Calculated properties

An O atom (neighbours Ga at 1.88 Å (which has 4 O), In at 2.07 Å (5 O), Ga at 2.14 Å (5 O), In at 2.42 Å (4 O); 3.25 Å from the defect) at an O vacancy (charge +1; the missing O was bonded to 1 In, 1 Ga and 1 Zn; nearest metals Zn at 1.9 Å, In at 2.1 Å, Ga at 2.1 Å, Ga at 3.1 Å and Zn at 3.7 Å) in amorphous InGaZnO4 of low density (4.75 g/cm³) was studied in LAK on r²SCAN geometries (remark: not checked against measurements; a learned potential made the glass; this form is never the stable one in HSE06), where its isotropic ¹⁷O hyperfine coupling equals -41.2 MHz, its principal ¹⁷O hyperfine value (smallest in size) equals -33.6 MHz, its principal ¹⁷O hyperfine value (middle in size) equals -33.8 MHz and its principal ¹⁷O hyperfine value (largest in size) equals -56.1 MHz.